At the DFT (r2SCAN) level, Cu3O4V (#121) shows a band gap pressure coefficient of 10.9 meV/GPa, a theoretical dE_g/d ln V of -1.46 eV, a theoretical slope of the minimum direct gap vs. ln(V/V0) of -1.51 eV and a K of 134 GPa.
According to r2SCAN+rVV10, CrFr4S4 (#137) has a V/N of 37.2 A^3/atom.